Computed values

When orthorhombic Ca2Rh5Sn4 (No. 69) is calculated with r²SCAN, the energy of formation is -0.57 eV/atom.

When NbPdAuZn (P4mm) is calculated with r²SCAN, the volume is 15.7 Å³/atom.

We ran r²SCAN on hexagonal Mg3NiAg2In3 (No. 189) and found that its quadrupole coupling size (Ni) is 6.18 MHz, its highest NQR line (Ni) is 3.09 MHz, its field gradient Vzz (Ag) is 6.06 ×10²¹ V/m², its field gradient's asymmetry (Ag) is 0.00, its field gradient Vzz (In) is -5.45 ×10²¹ V/m² and its field gradient's asymmetry (In) is 0.58.

When trigonal LiCdMoF6 (No. 163) is calculated with r2SCAN+U, the site moments (Mo) is 1.76 μB.